Calculated properties

Calculations on GeSc<sub>2</sub>Se<sub>2</sub>Te<sub>2</sub> (space group I-4m2) ((001) in-plane biaxial strain of +2%) with mBJ yield a m<sub>e</sub>* of 0.60 mₑ.
With CHGNet 0.3.0 (machine-learned potential), we obtain for Ir<sub>2</sub>Co<sub>3</sub> (space group Immm) an atomic volume of 12.3 A^3/atom.